Computed values

We ran r2SCAN+rVV10 on SnPtS2Se2 (Pm) and found that its average volume per atom is 22.3 A^3/atom.

When a neutral Si-on-C antisite (site 1 of 2) in 4H-SiC (P63mc) (32-atom cell, C-rich) is calculated with LAK (remark: doubtful: it includes the strain energy of another functional's geometry), the formation energy E_f is 5.99 eV.

When Au2In3Sn (R3m, No. 160) is calculated with DFT-PBEsol, the lattice parameter a is 4.648 Å, the lattice parameter c is 22.77 Å, the density is 10.02 g/cm3, the mean distance to the closest neighbouring atom is 2.832 Å and the min. internuclear distance is 2.817 Å.

We ran DFT-HSE06 on Mg3STe2 (P-3m1, No. 164) and found that its calculated Eg^dir is 1.999 eV.